Simulation summary

Sc2ThS4 (space group P2/m) by r²SCAN → density 4.77 g cm⁻³, decomposition energy (negative if stable) 52 meV per atom, energy of cohesion 5.86 eV atom⁻¹, total density of states (TDOS) at EF 0.40 per eV per atom
RhSbSe2S (space group Pnma) by r2SCAN+rVV10 → density 6.30 g cm⁻³, decomposition energy (negative if stable) 20 meV per atom, energy of cohesion 3.87 eV atom⁻¹
BaTaIr5B2 (space group P4/mmm) by PBE → density 14.36 g cm⁻³, decomposition energy (negative if stable) 41 meV per atom, energy of cohesion 7.12 eV atom⁻¹, total density of states (TDOS) at EF 0.51 per eV per atom
YAcO2Cl2 (space group Pmc21) by r²SCAN → density 5.93 g cm⁻³, energy of cohesion 6.09 eV atom⁻¹